Relaxed structures from a DFT study of Cd on Ga's site next to Mn on Ga's site in GaN (P63mc)

They can include metastable forms and reference structures, such as a clean host or a free molecule. Learned potentials proposed many of the starting structures, and made any amorphous part.

A periodic cell (CdGa148MnN150, charge +1, net moment 2 μB), relaxed in DD-r2SCAN (18.4% exact exchange):
300
Lattice="15.8551 0 0 -7.9275 13.7309 0 0 0 15.4707" pbc="T T T"
Cd -0.001 1.81 0.023
Ga 3.209 1.806 0.008
Ga 6.357 1.831 0.005
Ga 9.497 1.831 0.005
Ga 12.644 1.806 0.008
Ga 4.769 4.58 0.004
Ga 7.927 4.581 0.001
Ga 11.085 4.58 0.004
Ga -3.188 7.338 0.007
Ga -0.001 7.338 0.01
Ga 3.187 7.338 0.007
Ga 6.346 7.324 0.002
Ga 9.507 7.324 0.002
Ga -4.754 10.058 0.003
Ga -1.587 10.072 0.001
Ga 1.586 10.072 0.001
Ga 4.752 10.058 0.003
Ga 7.927 10.07 0.001
Ga -6.318 12.792 -0.001
Ga -0.001 12.816 -0.001
Ga 6.316 12.792 -0.001
N 3.175 1.827 1.95
N 6.344 1.833 1.948
N 9.509 1.833 1.948
N 12.679 1.827 1.95
N -1.573 4.573 1.916
N 1.572 4.573 1.916
N 4.752 4.576 1.944
N 7.927 4.577 1.944
N 11.102 4.576 1.944
N -3.172 7.321 1.946
N -0.001 7.323 1.945
N 3.17 7.321 1.946
N 6.341 7.321 1.945
N 9.513 7.321 1.945
N -4.756 10.064 1.946
N -1.586 10.067 1.944
N 1.585 10.067 1.944
N 4.754 10.064 1.946
N 7.927 10.07 1.945
N -6.339 12.815 1.947
N -3.171 12.815 1.943
N -0.001 12.815 1.944
N 3.17 12.815 1.943
N 6.338 12.815 1.947
N -0.001 1.838 2.166
Ga 1.595 0.908 2.616
Ga 4.761 0.913 2.583
Ga 7.927 0.914 2.582
Ga 11.093 0.913 2.583
Ga 14.259 0.908 2.616
Ga -0.001 3.667 2.625
Ga 3.168 3.653 2.576
Ga 6.342 3.661 2.581
Ga 9.511 3.661 2.581
Ga 12.686 3.653 2.576
Ga -1.586 6.41 2.577
Ga 1.585 6.41 2.577
Ga 4.758 6.407 2.581
Ga 7.927 6.407 2.58
Ga 11.096 6.407 2.581
Ga -3.171 9.155 2.582
Ga -0.001 9.159 2.581
Ga 3.17 9.155 2.582
Ga 6.342 9.154 2.579
Ga 9.511 9.154 2.579
Ga -4.756 11.898 2.58
Ga -1.586 11.901 2.577
Ga 1.585 11.901 2.577
Ga 4.755 11.898 2.58
Ga 7.927 11.904 2.579
N 4.759 0.916 4.527
N 7.927 0.915 4.525
N 11.094 0.916 4.527
N 3.167 3.663 4.522
N 6.341 3.663 4.524
N 9.512 3.663 4.524
N 12.687 3.663 4.522
N -1.588 6.408 4.519
N 1.586 6.408 4.519
N 4.756 6.408 4.524
N 7.927 6.407 4.523
N 11.098 6.407 4.524
N -3.17 9.153 4.525
N -0.001 9.153 4.524
N 3.169 9.153 4.525
N 6.341 9.153 4.523
N 9.513 9.153 4.523
N -4.755 11.896 4.525
N -1.585 11.899 4.522
N 1.584 11.899 4.522
N 4.754 11.896 4.525
N 7.927 11.901 4.528
N 1.603 0.906 4.562
N 14.251 0.906 4.562
N -0.001 3.685 4.564
Ga -0.001 1.826 5.14
Ga 3.177 1.83 5.167
Ga 6.344 1.831 5.156
Ga 9.51 1.831 5.156
Ga 12.676 1.83 5.167
Ga -1.593 4.585 5.168
Ga 1.592 4.585 5.168
Ga 4.756 4.577 5.154
Ga 7.927 4.578 5.156
Ga 11.097 4.577 5.154
Ga -3.174 7.325 5.155
Ga -0.001 7.324 5.153
Ga 3.172 7.325 5.155
Ga 6.343 7.324 5.156
Ga 9.511 7.324 5.156
Ga -4.757 10.068 5.156
Ga -1.586 10.071 5.156
Ga 1.585 10.071 5.156
Ga 4.756 10.068 5.156
Ga 7.927 10.069 5.153
Ga -6.339 12.807 5.168
Ga -3.171 12.814 5.155
Ga -0.001 12.815 5.155
Ga 3.169 12.814 5.155
Ga 6.338 12.807 5.168
N -0.001 1.829 7.101
N 3.174 1.835 7.116
N 6.343 1.833 7.101
N 9.511 1.833 7.101
N 12.68 1.835 7.116
N -1.592 4.583 7.113
N 1.591 4.583 7.113
N 4.756 4.578 7.102
N 7.927 4.578 7.102
N 11.097 4.578 7.102
N -3.171 7.324 7.103
N -0.001 7.324 7.103
N 3.17 7.324 7.103
N 6.341 7.323 7.101
N 9.512 7.323 7.101
N -4.757 10.068 7.101
N -1.586 10.07 7.101
N 1.585 10.07 7.101
N 4.756 10.068 7.101
N 7.927 10.066 7.099
N -6.342 12.812 7.114
N -3.171 12.815 7.1
N -0.001 12.816 7.1
N 3.169 12.815 7.1
N 6.34 12.812 7.114
Ga 1.584 0.914 7.728
Ga 4.762 0.913 7.731
Ga 7.927 0.915 7.732
Ga 11.092 0.913 7.731
Ga 14.269 0.914 7.728
Ga -0.001 3.659 7.702
Ga 3.177 3.664 7.733
Ga 6.343 3.662 7.732
Ga 9.51 3.662 7.732
Ga 12.677 3.664 7.733
Ga -1.588 6.415 7.731
Ga 1.586 6.415 7.731
Ga 4.758 6.41 7.731
Ga 7.927 6.409 7.733
Ga 11.095 6.41 7.731
Ga -3.172 9.156 7.732
Ga -0.001 9.159 7.731
Ga 3.171 9.156 7.732
Ga 6.342 9.154 7.732
Ga 9.512 9.154 7.732
Ga -4.753 11.897 7.733
Ga -1.585 11.901 7.733
Ga 1.584 11.901 7.733
Ga 4.752 11.897 7.733
Ga 7.927 11.893 7.732
N 1.579 0.922 9.691
N 4.76 0.914 9.675
N 7.927 0.916 9.677
N 11.094 0.914 9.675
N 14.274 0.922 9.691
N -0.001 3.663 9.661
N 3.166 3.668 9.688
N 6.339 3.664 9.68
N 9.515 3.664 9.68
N 12.687 3.668 9.688
N -1.584 6.409 9.689
N 1.582 6.409 9.689
N 4.756 6.409 9.679
N 7.927 6.409 9.679
N 11.098 6.409 9.679
N -3.17 9.153 9.679
N -0.001 9.156 9.678
N 3.169 9.153 9.679
N 6.341 9.154 9.678
N 9.512 9.154 9.678
N -4.754 11.9 9.678
N -1.586 11.901 9.679
N 1.584 11.901 9.679
N 4.753 11.9 9.678
N 7.927 11.895 9.674
Ga -0.001 1.842 10.281
Ga 3.182 1.829 10.297
Ga 6.344 1.831 10.309
Ga 9.509 1.831 10.309
Ga 12.672 1.829 10.297
Ga -1.579 4.578 10.26
Ga 1.578 4.578 10.26
Ga 4.76 4.582 10.309
Ga 7.927 4.579 10.309
Ga 11.094 4.582 10.309
Ga -3.178 7.327 10.307
Ga -0.001 7.336 10.309
Ga 3.176 7.327 10.307
Ga 6.343 7.325 10.31
Ga 9.51 7.325 10.31
Ga -4.759 10.069 10.309
Ga -1.587 10.073 10.31
Ga 1.586 10.073 10.31
Ga 4.757 10.069 10.309
Ga 7.927 10.067 10.312
Ga -6.344 12.806 10.299
Ga -3.171 12.815 10.312
Ga -0.001 12.817 10.311
Ga 3.169 12.815 10.312
Ga 6.343 12.806 10.299
N 3.187 1.838 12.234
N 12.666 1.838 12.234
N -6.351 12.817 12.236
N 6.35 12.817 12.236
N 6.344 1.836 12.253
N 9.509 1.836 12.253
N -0.001 1.943 12.309
N -1.499 4.543 12.27
N 1.498 4.543 12.27
N 4.735 4.579 12.258
N 7.927 4.58 12.255
N 11.118 4.579 12.258
N -3.164 7.309 12.255
N -0.001 7.331 12.256
N 3.163 7.309 12.255
N 6.339 7.321 12.256
N 9.515 7.321 12.256
N -4.758 10.065 12.253
N -1.588 10.069 12.255
N 1.587 10.069 12.255
N 4.756 10.065 12.253
N 7.927 10.07 12.257
N -3.174 12.816 12.256
N -0.001 12.817 12.256
N 3.173 12.816 12.256
Ga 1.651 0.891 12.898
Ga 4.773 0.911 12.896
Ga 7.927 0.916 12.892
Ga 11.081 0.911 12.896
Ga 14.203 0.891 12.898
Ga 3.191 3.631 12.904
Ga 12.662 3.631 12.904
Mn -0.001 3.688 12.86
Ga 6.343 3.66 12.891
Ga 9.511 3.66 12.891
Ga -1.575 6.448 12.907
Ga 1.574 6.448 12.907
Ga 4.759 6.411 12.897
Ga 7.927 6.41 12.892
Ga 11.095 6.411 12.897
Ga -3.172 9.158 12.891
Ga -0.001 9.174 12.894
Ga 3.171 9.158 12.891
Ga 6.343 9.154 12.893
Ga 9.511 9.154 12.893
Ga -4.756 11.896 12.894
Ga -1.586 11.903 12.893
Ga 1.585 11.903 12.893
Ga 4.755 11.896 12.894
Ga 7.927 11.9 12.896
N -0.001 3.884 14.58
N 1.766 0.819 14.769
N 14.087 0.819 14.769
N 4.798 0.913 14.834
N 7.927 0.914 14.833
N 11.056 0.913 14.834
N 3.174 3.657 14.832
N 6.343 3.663 14.834
N 9.51 3.663 14.834
N 12.68 3.657 14.832
N -1.596 6.435 14.834
N 1.595 6.435 14.834
N 4.757 6.407 14.837
N 7.927 6.407 14.834
N 11.096 6.407 14.837
N -3.168 9.15 14.832
N -0.001 9.156 14.835
N 3.166 9.15 14.832
N 6.342 9.15 14.836
N 9.512 9.15 14.836
N -4.736 11.868 14.833
N -1.582 11.896 14.834
N 1.58 11.896 14.834
N 4.735 11.868 14.833
N 7.927 11.901 14.837
Ga -1.641 4.622 15.458
Ga 1.639 4.622 15.458
Ga -3.167 12.811 15.468
Ga 3.166 12.811 15.468

A periodic cell (CdGa148MnN150, net moment 3 μB), relaxed in DD-r2SCAN (18.4% exact exchange):
300
Lattice="15.8551 0 0 -7.9275 13.7309 0 0 0 15.4707" pbc="T T T"
Ga 0.001 1.832 -0.001
Ga 3.17 1.831 -0.001
Ga 12.685 1.829 -0.001
Ga 1.585 4.577 -0.001
Ga 7.923 4.569 0.012
Ga 11.1 4.571 0.008
Ga -3.167 7.323 0.009
Ga 6.333 7.324 0.012
Ga -4.755 10.074 0.009
Ga 1.583 10.069 -0.001
Ga 7.923 10.074 0.008
Ga -0.002 12.814 -0.001
Ga 3.169 12.815 -0.001
Ga 6.34 12.817 -0.001
N 0.001 1.832 1.944
N 3.171 1.832 1.944
N 6.341 1.831 1.945
N 9.512 1.828 1.941
N 12.684 1.829 1.943
N -1.584 4.576 1.942
N 1.587 4.577 1.944
N 4.758 4.578 1.945
N 0 7.323 1.944
N 3.171 7.323 1.945
N 9.508 7.321 1.946
N -1.585 10.07 1.941
N 1.584 10.069 1.944
N 4.753 10.071 1.941
N -6.342 12.818 1.942
N -3.171 12.816 1.944
N -0.001 12.815 1.944
N 3.169 12.815 1.943
N 6.34 12.817 1.943
N 7.926 4.571 1.956
N 11.098 4.571 1.954
N -3.17 7.323 1.954
N 6.336 7.325 1.956
N -4.757 10.071 1.954
N 7.921 10.072 1.954
Ga 1.585 0.917 2.577
Ga 4.756 0.915 2.576
Ga 7.927 0.913 2.576
Ga 11.099 0.914 2.575
Ga 14.27 0.916 2.576
Ga 0.001 3.662 2.577
Ga 3.171 3.662 2.577
Ga 6.339 3.658 2.581
Ga 9.514 3.654 2.578
Ga 12.688 3.658 2.575
Ga -1.584 6.406 2.577
Ga 1.584 6.408 2.576
Ga 4.752 6.408 2.581
Ga 7.924 6.406 2.572
Ga 11.095 6.407 2.573
Ga -3.169 9.155 2.576
Ga -0.002 9.154 2.576
Ga 3.169 9.155 2.576
Ga 6.336 9.159 2.578
Ga 9.51 9.152 2.573
Ga -4.758 11.903 2.577
Ga -1.587 11.899 2.576
Ga 1.584 11.9 2.577
Ga 4.755 11.902 2.575
Ga 7.926 11.906 2.575
N 1.587 0.918 4.522
N 4.757 0.915 4.521
N 7.927 0.913 4.521
N 11.1 0.914 4.519
N 14.272 0.917 4.519
N 0.003 3.662 4.522
N 3.174 3.664 4.523
N 6.342 3.66 4.53
N 9.513 3.653 4.521
N 12.69 3.658 4.517
N -1.585 6.405 4.519
N 1.585 6.408 4.521
N 4.755 6.409 4.53
N 7.917 6.402 4.53
N 11.09 6.406 4.529
N 9.507 9.148 4.529
N -3.17 9.155 4.516
N -0.003 9.154 4.521
N 3.168 9.156 4.521
N 6.334 9.159 4.521
N -4.759 11.903 4.519
N -1.587 11.899 4.521
N 1.584 11.9 4.522
N 4.755 11.903 4.519
N 7.927 11.908 4.517
Ga 7.933 4.564 5.146
Ga 11.104 4.565 5.144
Ga -3.169 7.325 5.144
Ga 6.333 7.335 5.146
Ga 9.503 7.318 5.14
Ga -4.754 10.071 5.144
Ga 7.919 10.08 5.144
Ga 0.001 1.832 5.156
Ga 3.172 1.831 5.156
Ga 6.342 1.825 5.156
Ga 9.515 1.821 5.156
Ga 12.686 1.828 5.154
Ga -1.583 4.576 5.156
Ga 1.586 4.578 5.156
Ga 4.756 4.577 5.159
Ga -0.002 7.323 5.154
Ga 3.165 7.327 5.156
Ga -1.588 10.068 5.157
Ga 1.581 10.069 5.155
Ga 4.749 10.076 5.156
Ga -6.342 12.818 5.156
Ga -3.172 12.814 5.154
Ga -0.002 12.812 5.155
Ga 3.169 12.815 5.154
Ga 6.34 12.819 5.154
N 0.003 1.833 7.1
N 3.175 1.834 7.1
N 6.345 1.828 7.099
N 9.518 1.812 7.1
N 12.686 1.824 7.096
N 11.108 4.549 7.077
N -1.582 4.577 7.1
N 1.59 4.58 7.1
N 4.767 4.584 7.104
N 7.963 4.554 7.111
N -3.174 7.326 7.079
N -0.002 7.324 7.097
N 3.169 7.328 7.099
N 9.463 7.294 7.134
N 6.339 7.366 7.111
N -4.756 10.066 7.079
N -1.591 10.067 7.101
N 1.58 10.069 7.1
N 4.742 10.083 7.1
N 7.907 10.092 7.077
N -6.341 12.819 7.1
N -3.171 12.814 7.097
N -0.004 12.811 7.1
N 3.166 12.813 7.098
N 6.337 12.822 7.096
Ga 1.588 0.918 7.736
Ga 4.756 0.912 7.735
Ga 7.929 0.908 7.737
Ga 11.105 0.907 7.736
Ga 14.272 0.917 7.735
Ga 9.545 3.634 7.738
Ga 0.004 3.663 7.736
Ga 3.173 3.663 7.736
Ga 6.339 3.65 7.742
Ga 12.695 3.65 7.738
Ga -1.587 6.408 7.737
Ga 1.581 6.409 7.735
Ga 4.744 6.411 7.742
Mn 7.9 6.392 7.694
Ga 11.133 6.365 7.729
Ga -3.179 9.15 7.736
Ga -0.005 9.154 7.736
Ga 3.165 9.16 7.737
Ga 6.333 9.196 7.738
Ga 9.493 9.205 7.729
Ga -4.757 11.899 7.737
Ga -1.589 11.896 7.736
Ga 1.582 11.899 7.734
Ga 4.752 11.91 7.736
Ga 7.923 11.916 7.738
N 7.705 6.28 9.468
N 11.269 6.295 9.607
N 9.501 9.359 9.607
N 1.587 0.922 9.679
N 4.755 0.915 9.677
N 7.928 0.91 9.681
N 11.101 0.909 9.68
N 14.273 0.918 9.678
N 6.32 3.627 9.678
N 9.525 3.649 9.678
N 12.71 3.624 9.678
N 0.007 3.66 9.679
N 3.17 3.661 9.678
N -1.551 6.405 9.677
N 1.584 6.407 9.677
N 4.715 6.407 9.678
N -3.176 9.151 9.679
N -0.001 9.156 9.68
N 3.166 9.158 9.681
N 6.336 9.171 9.678
N -4.742 11.932 9.677
N -1.585 11.899 9.68
N 1.584 11.9 9.678
N 4.752 11.906 9.68
N 7.908 11.942 9.678
Ga 0.001 1.832 10.312
Ga 3.171 1.831 10.313
Ga 6.337 1.81 10.318
Ga 9.517 1.818 10.317
Ga 12.691 1.817 10.318
Ga 7.916 4.517 10.286
Ga -1.581 4.575 10.309
Ga 1.585 4.578 10.313
Ga 4.751 4.574 10.313
Ga 11.133 4.552 10.314
Ga -3.149 7.309 10.308
Ga 0.007 7.325 10.316
Ga 3.15 7.33 10.318
Ga 6.284 7.343 10.286
Cd 9.504 7.318 10.313
Ga -4.758 10.096 10.308
Ga -1.592 10.066 10.313
Ga 1.58 10.072 10.315
Ga 4.747 10.08 10.317
Ga 7.923 10.112 10.314
Ga -6.342 12.821 10.309
Ga -3.166 12.822 10.316
Ga -0.001 12.81 10.315
Ga 3.166 12.813 10.316
Ga 6.333 12.829 10.318
N 7.924 4.585 12.23
N 6.347 7.317 12.23
N 0 1.831 12.258
N 3.172 1.832 12.258
N 6.342 1.828 12.261
N 9.511 1.831 12.26
N 12.684 1.826 12.262
N -1.585 4.576 12.257
N 1.587 4.578 12.258
N 4.756 4.577 12.256
N 11.103 4.573 12.262
N -3.171 7.319 12.26
N 0.002 7.324 12.261
N 3.169 7.325 12.261
N -4.76 10.072 12.26
N -1.589 10.068 12.259
N 1.583 10.07 12.259
N 4.755 10.068 12.26
N 7.926 10.076 12.262
N -6.343 12.817 12.257
N -3.17 12.818 12.261
N -0.001 12.814 12.259
N 3.168 12.814 12.26
N 6.338 12.818 12.262
N 9.505 7.319 12.469
Ga 1.586 0.916 12.89
Ga 4.755 0.915 12.895
Ga 7.927 0.913 12.893
Ga 11.098 0.915 12.894
Ga 14.271 0.916 12.895
Ga 0 3.662 12.89
Ga 3.17 3.662 12.892
Ga 6.342 3.661 12.885
Ga 9.514 3.668 12.885
Ga 12.686 3.659 12.894
Ga -1.587 6.408 12.891
Ga 1.584 6.408 12.895
Ga 4.756 6.409 12.885
Ga 7.919 6.403 12.928
Ga 11.103 6.402 12.923
Ga -3.179 9.15 12.89
Ga -0.004 9.154 12.892
Ga 3.168 9.156 12.894
Ga 6.348 9.153 12.885
Ga 9.511 9.161 12.923
Ga -4.757 11.899 12.891
Ga -1.588 11.898 12.892
Ga 1.583 11.899 12.893
Ga 4.756 11.901 12.894
Ga 7.926 11.904 12.894
N 1.586 0.917 14.836
N 4.756 0.916 14.839
N 7.926 0.914 14.838
N 11.098 0.915 14.838
N 14.271 0.916 14.838
N 0.001 3.662 14.836
N 3.172 3.663 14.837
N 6.342 3.66 14.832
N 9.509 3.663 14.834
N 12.685 3.658 14.839
N -1.583 6.407 14.838
N 1.586 6.407 14.839
N 4.754 6.409 14.832
N -3.174 9.153 14.84
N -0.001 9.154 14.837
N 3.169 9.154 14.838
N 6.341 9.15 14.834
N -4.756 11.903 14.838
N -1.586 11.9 14.837
N 1.584 11.9 14.837
N 4.755 11.9 14.838
N 7.925 11.904 14.84
N 7.905 6.395 14.872
N 11.112 6.397 14.872
N 9.511 9.172 14.872
Ga 6.341 1.83 15.469
Ga 9.512 1.831 15.466
Ga -1.585 4.577 15.468
Ga 4.758 4.578 15.467
Ga 0 7.323 15.469
Ga 3.169 7.323 15.469
Ga 9.511 7.322 15.456
Ga -1.588 10.068 15.467
Ga 4.755 10.069 15.466
Ga -6.342 12.817 15.468
Ga -3.171 12.816 15.469

A periodic cell (CdGa148MnN150, charge -1, net moment 4 μB), relaxed in DD-r2SCAN (18.4% exact exchange):
300
Lattice="15.8551 0 0 -7.9275 13.7309 0 0 0 15.4707" pbc="T T T"
Ga 3.169 1.831 0
Ga 6.339 1.829 0.002
Ga 1.584 4.576 0
Ga 4.755 4.576 0.003
Ga 7.922 4.57 0.01
Ga 11.099 4.571 0.003
Ga -3.168 7.322 0
Ga 3.168 7.323 0.002
Ga 6.333 7.322 0.01
Ga -4.756 10.073 0
Ga 1.583 10.069 0
Ga 7.922 10.073 0.003
Ga -0.002 12.814 0
Ga 3.169 12.815 0
N 0.001 1.832 1.943
N 3.171 1.833 1.945
N 6.342 1.832 1.947
N 9.513 1.828 1.942
N 12.684 1.829 1.942
N -1.583 4.576 1.939
N 1.587 4.577 1.945
N 4.758 4.578 1.949
N 11.1 4.569 1.945
N -3.164 7.325 1.942
N 0.003 7.324 1.942
N 3.172 7.324 1.947
N 9.511 7.323 1.937
N -4.752 10.075 1.942
N -1.582 10.072 1.939
N 1.585 10.07 1.945
N 4.753 10.071 1.942
N 7.921 10.075 1.945
N -6.342 12.819 1.939
N -3.169 12.818 1.942
N 0 12.816 1.945
N 3.17 12.815 1.944
N 6.34 12.818 1.942
N 7.927 4.573 1.953
N 6.338 7.325 1.953
Ga 1.586 0.917 2.578
Ga 4.757 0.917 2.579
Ga 7.928 0.916 2.58
Ga 11.098 0.916 2.577
Ga 14.27 0.916 2.577
Ga 0.001 3.662 2.578
Ga 3.173 3.663 2.582
Ga 6.343 3.662 2.587
Ga 9.513 3.658 2.579
Ga 12.687 3.66 2.575
Ga -1.582 6.407 2.574
Ga 1.586 6.408 2.579
Ga 4.757 6.409 2.587
Ga 7.929 6.409 2.581
Ga 11.1 6.407 2.563
Ga -3.168 9.156 2.571
Ga -0.001 9.154 2.577
Ga 3.171 9.155 2.58
Ga 6.339 9.156 2.579
Ga 9.513 9.156 2.563
Ga -4.756 11.904 2.574
Ga -1.586 11.9 2.577
Ga 1.585 11.9 2.579
Ga 4.756 11.901 2.577
Ga 7.927 11.904 2.575
N 1.588 0.92 4.522
N 4.759 0.919 4.522
N 7.929 0.915 4.523
N 11.101 0.915 4.52
N 14.272 0.917 4.52
N 0.005 3.662 4.522
N 3.176 3.665 4.526
N 6.346 3.664 4.53
N 9.516 3.656 4.517
N 12.693 3.658 4.515
N -1.576 6.405 4.514
N 1.589 6.409 4.522
N 4.76 6.411 4.53
N 7.931 6.41 4.528
N 11.111 6.403 4.502
N -3.165 9.158 4.509
N 0.001 9.155 4.52
N 3.172 9.156 4.523
N 6.338 9.16 4.517
N 9.515 9.168 4.502
N -4.755 11.911 4.514
N -1.584 11.902 4.52
N 1.586 11.901 4.523
N 4.757 11.903 4.52
N 7.928 11.911 4.515
Ga 11.103 4.572 5.142
Ga -3.163 7.326 5.14
Ga 9.532 7.335 5.138
Ga -4.751 10.076 5.14
Ga 7.925 10.076 5.142
Ga 0.002 1.832 5.157
Ga 3.174 1.834 5.159
Ga 6.345 1.833 5.162
Ga 9.516 1.83 5.161
Ga 12.686 1.831 5.156
Ga -1.583 4.578 5.156
Ga 1.589 4.579 5.159
Ga 4.763 4.581 5.167
Ga 7.939 4.576 5.171
Ga 0.003 7.323 5.156
Ga 3.174 7.325 5.162
Ga 6.347 7.334 5.171
Ga -1.585 10.07 5.156
Ga 1.586 10.07 5.158
Ga 4.757 10.073 5.161
Ga -6.34 12.818 5.156
Ga -3.17 12.819 5.156
Ga 0 12.816 5.158
Ga 3.172 12.816 5.157
Ga 6.343 12.818 5.156
N 0.002 1.832 7.1
N 3.173 1.834 7.102
N 6.341 1.822 7.101
N 9.521 1.812 7.103
N 12.687 1.826 7.098
N 7.952 4.52 7.108
N -1.581 4.576 7.099
N 1.589 4.578 7.102
N 4.764 4.582 7.109
N 11.108 4.555 7.074
N -3.141 7.332 7.071
N 0.006 7.325 7.097
N 3.163 7.327 7.101
N 6.304 7.374 7.108
N 9.569 7.356 7.053
N -4.735 10.092 7.071
N -1.581 10.072 7.098
N 1.583 10.071 7.101
N 4.744 10.087 7.103
N 7.913 10.089 7.074
N -6.34 12.821 7.099
N -3.167 12.82 7.097
N 0 12.814 7.101
N 3.169 12.815 7.1
N 6.339 12.822 7.098
Ga 1.587 0.917 7.736
Ga 4.757 0.914 7.736
Ga 7.928 0.914 7.736
Ga 11.104 0.91 7.736
Ga 14.271 0.917 7.735
Ga 9.531 3.647 7.738
Ga 0.002 3.663 7.736
Ga 3.177 3.665 7.738
Ga 6.351 3.656 7.745
Ga 12.687 3.659 7.735
Ga -1.58 6.41 7.735
Ga 1.584 6.41 7.736
Ga 4.756 6.419 7.745
Mn 7.937 6.414 7.746
Ga 11.129 6.397 7.7
Ga -3.174 9.152 7.725
Ga -0.001 9.154 7.734
Ga 3.17 9.156 7.736
Ga 6.338 9.177 7.738
Ga 9.519 9.187 7.7
Ga -4.752 11.904 7.735
Ga -1.587 11.9 7.734
Ga 1.584 11.9 7.734
Ga 4.754 11.908 7.736
Ga 7.926 11.905 7.735
N 7.652 6.249 9.586
N 11.268 6.299 9.59
N 9.503 9.356 9.59
N 1.582 0.919 9.679
N 4.747 0.907 9.68
N 7.926 0.907 9.683
N 11.098 0.908 9.682
N 14.269 0.916 9.679
N 6.302 3.606 9.685
N 9.511 3.65 9.686
N 12.704 3.625 9.677
N 0.001 3.658 9.679
N 3.16 3.656 9.682
N -1.553 6.405 9.677
N 1.573 6.405 9.68
N 4.688 6.402 9.685
N -3.175 9.152 9.672
N -0.002 9.155 9.68
N 3.162 9.157 9.683
N 6.33 9.159 9.686
N -4.744 11.93 9.677
N -1.586 11.898 9.68
N 1.583 11.899 9.68
N 4.749 11.904 9.682
N 7.905 11.936 9.677
Ga -0.003 1.83 10.311
Ga 3.167 1.828 10.313
Ga 6.329 1.803 10.319
Ga 9.512 1.824 10.315
Ga 12.687 1.818 10.315
Ga 7.886 4.517 10.312
Ga -1.588 4.575 10.305
Ga 1.581 4.576 10.313
Ga 4.747 4.572 10.311
Ga 11.12 4.56 10.302
Ga -3.159 7.307 10.297
Ga 0.001 7.324 10.315
Ga 3.14 7.326 10.319
Ga 6.269 7.318 10.312
Cd 9.468 7.297 10.277
Ga -4.765 10.088 10.297
Ga -1.595 10.064 10.308
Ga 1.579 10.071 10.314
Ga 4.75 10.073 10.315
Ga 7.923 10.097 10.302
Ga -6.345 12.815 10.305
Ga -3.17 12.817 10.315
Ga -0.002 12.81 10.314
Ga 3.166 12.813 10.316
Ga 6.332 12.825 10.315
N -0.003 1.83 12.258
N 3.169 1.829 12.26
N 6.337 1.821 12.265
N 9.51 1.826 12.262
N 12.682 1.825 12.262
N -1.588 4.575 12.255
N 1.582 4.576 12.26
N 4.751 4.574 12.261
N 7.917 4.567 12.261
N 11.099 4.571 12.257
N -3.175 7.318 12.253
N -0.002 7.323 12.261
N 3.16 7.325 12.265
N 6.328 7.32 12.261
N -4.763 10.069 12.253
N -1.591 10.067 12.256
N 1.581 10.069 12.26
N 4.75 10.069 12.262
N 7.922 10.073 12.257
N -6.345 12.816 12.255
N -3.172 12.814 12.261
N -0.003 12.812 12.26
N 3.166 12.813 12.261
N 6.335 12.817 12.262
N 9.498 7.315 12.454
Ga 1.583 0.913 12.889
Ga 4.751 0.911 12.896
Ga 7.925 0.912 12.894
Ga 11.096 0.914 12.893
Ga 14.267 0.915 12.893
Ga -0.004 3.661 12.889
Ga 3.167 3.66 12.892
Ga 6.335 3.655 12.894
Ga 9.511 3.664 12.887
Ga 12.68 3.66 12.888
Ga -1.593 6.407 12.886
Ga 1.579 6.406 12.896
Ga 4.747 6.406 12.894
Ga 7.911 6.399 12.92
Ga 11.094 6.403 12.91
Ga -3.183 9.148 12.881
Ga -0.006 9.153 12.89
Ga 3.166 9.154 12.894
Ga 6.343 9.152 12.887
Ga 9.506 9.153 12.91
Ga -4.761 11.895 12.886
Ga -1.59 11.896 12.89
Ga 1.582 11.898 12.893
Ga 4.753 11.899 12.893
Ga 7.924 11.898 12.888
N 1.584 0.916 14.835
N 4.754 0.915 14.84
N 7.925 0.913 14.839
N 11.097 0.913 14.838
N 14.269 0.916 14.838
N 0 3.661 14.835
N 3.169 3.661 14.839
N 6.336 3.656 14.841
N 9.51 3.66 14.837
N 12.685 3.657 14.835
N -1.583 6.406 14.834
N 1.583 6.406 14.84
N 4.749 6.406 14.841
N -3.173 9.153 14.832
N -0.001 9.154 14.836
N 3.167 9.154 14.839
N 6.339 9.152 14.837
N -4.757 11.903 14.834
N -1.587 11.9 14.836
N 1.583 11.899 14.838
N 4.754 11.9 14.838
N 7.924 11.904 14.835
N 7.904 6.395 14.869
N 11.111 6.397 14.863
N 9.51 9.171 14.863
Ga 9.508 7.321 15.45
Ga -0.001 1.831 15.469
Ga 9.511 1.831 15.469
Ga 12.683 1.829 15.468
Ga -1.587 4.576 15.466
Ga -0.002 7.323 15.468
Ga -1.589 10.068 15.465
Ga 4.755 10.068 15.469
Ga -6.344 12.815 15.466
Ga -3.173 12.815 15.468
Ga 6.34 12.816 15.468
